Computed values

When Au2AgZn (Pm) is calculated with GGA-PBEsol (remark: doubtful), the mean magnitude of the group velocity on the Fermi surface is 9.798 10⁵ m/s.